Simulation summary

At the ωB97M-V//ωB97X-D3(BJ) level, gaseous Hf(NMe2)2(OMe) (name: bis(dimethylamido)(methoxo)hafnium) shows a Hf 5d character of the excess-electron orbital in the relaxed anion of 43 %, a Hf 6s character of the excess-electron orbital in the relaxed anion of 42 %, a contribution from outside the free atoms' occupied shells to the extra electron's orbital in the optimised anion of 8 % and a r_rms of the extra electron's orbital in the relaxed anion of 2.5 Å.
At the RPBE//rev-vdW-DF2 level, the reaction CHNH2* → CNH2* + H* on W(110) shows a reaction barrier measured from the adsorbed reactant of 0.31 eV.
According to HSE06-D3(BJ)//r2SCAN+rVV10 with a CCSD(T) cluster correction, the etch step (*Si)2(*SiCl)Si• + Br2(g) → (*Si)2(*SiCl)SiBr + Br(g) (the dangling bond taking Br from Br2) on Si(100)-(2×1):Cl with one Cl on each dimer atom (1.18 nm² cell) (remark: this method missed its lab check on barriers; no saddle was found; semilocal DFT tends to lower or remove radicals' barriers) has an effective barrier including desorption, defined as the largest rise from any state to a later state of 0.14 eV.
At the ωB97M-V/SMD//B3LYP-D4 level, the aqueous cleavage of the Si-Si bond of SiF2-Si on an edge of a ten-atom cage cut from silicon and capped with H, as on a (100) face (a cluster model of silicon) by F⁻ (3 further explicit waters, etchant at 1 mol/L, associative path) (remark: this method missed its lab check) shows a reactant-complex free energy at 25 °C, referenced to the free reactants of 33.4 kJ/mol, a G_rel of the 1st intermediate (adduct, T = 25 °C, referenced to separated reactants) of -10.8 kJ/mol, a Gibbs energy of the second transition state relative to the separated reactants (Si-O forms and Si-Si breaks, 25 °C) of 31.5 kJ/mol, a relative Gibbs energy ΔG of INT2 (bond cleaved, incoming group bound to the central atom, 25 °C, separated reactants as zero) of 20.0 kJ/mol, a free energy of the H-transfer transition state TS3 relative to the isolated reactants at 25 °C of 23.6 kJ/mol and a G(product complex) − G(separated reactants) at 25 °C of -110.2 kJ/mol.
At the PBE0-D3(BJ)/SMD//B3LYP-D4 level, the reaction SiH(SiH3)2-SiH3 + H2F3⁻ (Si-Si cleavage, aqueous, Si cluster model) (3 further explicit waters, etchant at 1 mol/L, associative path) (remark: this method missed its lab check) shows a Δ‡G at 25 °C (greatest increase from the reactants or any preceding local minimum) of 119.7 kJ/mol and a decadic logarithm of the Eyring–Polanyi rate per bond in s⁻¹ at 25 °C with etchant at 1 mol dm⁻³ of -8.2.
At the CCSD(T)//PBE0-D3(BJ) level, the gas-phase reaction LuEt3 → LuEt2 + Et (remark: not checked against measurements) shows a BDE at 298 K of 273.4 kJ/mol.
According to RPBE//rev-vdW-DF2, surface-bound NO on the mixed Hf/N-terminated (100) plane of HfN (1.03 nm² cell) (remark: not checked against measurements; the surface itself rearranges) has an average binding energy per adsorbate at 5.8 per nm², with negative meaning bound of -2.10 eV and an average binding energy per adsorbate at 6.8 per nm², with negative meaning bound of -1.87 eV.
At the DFT (PBEsol) level, a gallium atom occupying a nickel lattice site (GaNi) in MnP-type NiSi (remark: not checked against measurements) shows a ΔE_f at a hydrostatic volume change ΔV/V_0 = -1.5% of 123 meV, a ΔE_f at a hydrostatic volume change ΔV/V_0 = +1.5% of -121 meV, a strain-induced change in formation energy, (001) biaxial strain of -2% of 262 meV, a strain-induced change in formation energy, (001) biaxial strain of +2% of -274 meV, a formation energy relative to the unstrained crystal at -1% strain under [100] uniaxial stress of 3 meV and a formation energy relative to the unstrained crystal at +1% strain under [100] uniaxial stress of -8 meV.
At the r2SCAN molecular dynamics level, one impact of a neutral 42 eV Ar atom on (0001) graphite surface (incident along the normal, on a line that passes 0.08 Å from C at the top and 1.36 Å from C at the top, slab at 0 K, depths below the host's highest atom, negative above it) (remark: one trajectory, not a mean) shows an instantaneous separation r between the projectile and its nearest neighbour at 0.9 fs of 3.42 Å, an instantaneous separation r between the projectile and its nearest neighbour at 5.5 fs of 2.77 Å, an instantaneous separation r between the projectile and its nearest neighbour at 10.1 fs of 2.14 Å, an instantaneous separation r between the projectile and its nearest neighbour at 15 fs of 1.57 Å, an instantaneous separation r between the projectile and its nearest neighbour at 19.8 fs of 1.31 Å and an instantaneous separation r between the projectile and its nearest neighbour at 22.3 fs of 1.40 Å.
According to DFT (r2SCAN), H interstitial in amorphous InGaZnO4 (cooling rate 270 K/ps) (mean over sites) (remark: a learned potential made the glass; not checked against measurements; the RPA puts such levels lower in energy) has a (+1/-1) transition level below the conduction band minimum (only hydride configurations counted for charge -1) of -0.95 eV.
According to optB88-vdW//rev-vdW-DF2, CH3C(C)CC(CH)CH2 adsorbed on the Ru (10-15) facet (remark: the same calculation in rev-vdW-DF2 missed its lab check) has a formation energy ΔE_f with respect to gaseous CH4 and H2 of 6.02 eV.
At the r2SCAN ΔSCF on r2SCAN+rVV10 geometries level, a surface N atom (bonded to 2 H and 2 Hf; level with the surface's top heavy atom; one of 4 alike) of aminated m-HfO2(001) with 3.8 bridging NH2/nm² and 3.8 bridging OH/nm² (remark: its lab check passed, but had no case like this; the surface is metastable, as it has a lower form) shows a N 1s BE (vs. E_vac, one-point calibration to experiment) of 402.16 eV.
According to DD-PBE0, one added water molecule (whole or as two hydroxyls) in amorphous In-Ga oxide (In:Ga = 1:1) (at a site beside a void where it rests at charge 0 as two hydroxyls, with O bonded to Ga at 1.86 Å, In at 2.14 Å, and O bonded to Ga at 2.01 Å, In at 2.41 Å, In at 2.60 Å) (remark: a learned potential made the glass; not checked against measurements, and a related check on crystals missed; one site in one model) has an energy of two hydroxyls relative to the intact molecule of -0.61 eV.
According to PBEsol on r2SCAN geometries, As-site vacancy at the (110)-plane antiphase boundary of cubic AlAs [F-43m] (after sliding sideways from the ideal structure, charge +1) (remark: not checked against measurements; the reference site may not be converged) has a ΔE_seg (site adjacent to the fault plane, nearest position, negative = segregation favored) of -1.156 eV.
At the ωB97M-V//ωB97X-D3(BJ) level, the gas-phase dissociative electron attachment e⁻ + GeCl3(NEt2) → GeCl3⁻ + NEt2 (remark: not checked against measurements) shows an E_th (thermochemical, 0 K) of -0.85 eV.
According to PBE0-D3(BJ)//ωB97X-D3(BJ), the gas-phase dissociation BMe2Et → BMeEt + CH3 (remark: not checked against measurements) has a ΔE_diss(0 K) of 4.27 eV.
At the PBEsol + Landauer transport level, the bcc Mo(110) / Sc-terminated C15 Al2Sc(111) junction (listed from the bottom up, matched at 14:4 surface cells, strained by up to 1.9%, close-packed rows parallel) (remark: the same calculation in r2SCAN missed its lab check on sharp joins of pure metals; an idealized interface) shows a specific resistance of 1.87 fΩ m², an average probability that an electron coming from the lower Mo is reflected of 73.9 %, a mean R for electrons entering the interface from the upper Al2Sc of 42.6 % and a Landauer conductance per unit area of 0.3114 ×10¹⁵ S/m².
At the r2SCAN+rVV10 on rescaled rev-vdW-DF2 geometries level, Ru in place of one Mo atom 1.2 Å below the Si-terminated hexagonal MoSi2(10-11) surface (remark: the same calculation in rev-vdW-DF2 missed its lab check on pure metals) shows a substitution energy of Ru for Mo relative to bulk Ru and bulk Mo of -0.42 eV and a ΔE_seg (this site minus the equivalent site at 4.6 Å depth) of -0.56 eV.
According to ωB97M-V//r2SCAN+rVV10 with a CCSD(T) cluster correction, the reaction SiMe3(NMe2) → SiMe3* + NMe2* (opening one of the surface's Si-O bonds; SiMe3(NMe2) = (dimethylamino)trimethylsilane) on a-SiO2 (4.1 Si-CH3/nm²) (1.45 nm² cell) (remark: not checked against measurements; may include the release of crowding strain; one patch of a glass that a learned potential made; the slab may have a lower form) has a ΔE_r for forming the adsorbed products from the non-interacting reactants of 0.78 eV.
According to r2SCAN ΔSCF, an In atom (with a share of the trapped electrons; neighbours O at 2.14, 2.20 and 2.23 Å; nearest metal Ga at 2.60 Å; 2.33 Å from the defect) at an O vacancy holding one H (charge -1; as H on metal; the missing O was bonded to 1 In, 1 Ga and 1 Zn; nearest metals Zn at 1.8 Å, In at 2.3 Å, Ga at 2.8 Å, Zn at 3.2 Å and Ga at 3.5 Å) in amorphous In-Ga-Zn-O (In:Ga:Zn = 1:3:2) (remark: not checked against measurements; a learned potential made the glass; metals trap two of the electrons, and in HSE06 such forms are almost never as stable as charge +1; includes a lasting rearrangement of the glass; without the cell's charged background, about 0.2 eV higher per unit of positive charge) has an In 3d binding energy relative to the average for indium in the defect-free film of -0.18 eV.
At the RPBE on rescaled rev-vdW-DF2 geometries level, out-diffusion of sulfur at the (111) face of rhodium (1.8 S atoms/nm², from its most stable site 2.15 to 4.3 Å deep to that up to 2.15 Å deep) (remark: not checked against measurements; the saddle leads to a state with a displaced host atom) shows an overall activation barrier E_a (not ZPE-corrected) of 0.67 eV.
At the ωB97M-V/SMD//B3LYP-D4 with 12 explicit outer waters level, the aqueous equilibrium [B(OH)4]⁻ + HF ⇌ [BF(OH)3]⁻ + H2O (remark: not checked against measurements, and ωB97M-V/SMD's mean absolute error on binding constants is 1.8 log units) shows a log_10 K (25 °C) of 5.6 and a Δ_rG° at 25 °C of -32.1 kJ/mol.
At the hybrid DFT (HSE06) level, a vacancy of O next to a vacancy of Si in Si2N2O [Cmc21] (charge -1, spin 1/2, about C1 symmetry, nucleus: N with 2 Si at 1.63 Å, 2.98 Å from the atom with the most spin) shows a smallest-magnitude principal value of the ¹⁴N hyperfine tensor of 14.7 MHz, a ¹⁴N principal hyperfine coupling constant (middle by magnitude) of 14.9 MHz, a principal ¹⁴N hyperfine coupling constant of largest magnitude of 24.1 MHz and a part of the ¹⁴N hyperfine constant a_iso due to core-electron spin polarization of -2.74 MHz.
At the harmonic transition-state theory on RPBE//rev-vdW-DF2 level, the surface reaction AlH(CH3)2Br(a) → AlH(CH3)Br(a) + CH3(a) over Al-terminated TiAl(110) (γ phase) (remark: a bond is so stretched that an adsorbate may be little more than its pieces; further bonds break past the saddle) shows a log10 of the rate constant of the forward reaction in s⁻¹ at 200 °C of 9.4, a log10 of the rate constant of the forward reaction in s⁻¹ at 300 °C of 10.0 and a log10 of the rate constant of the forward reaction in s⁻¹ at 400 °C of 10.5.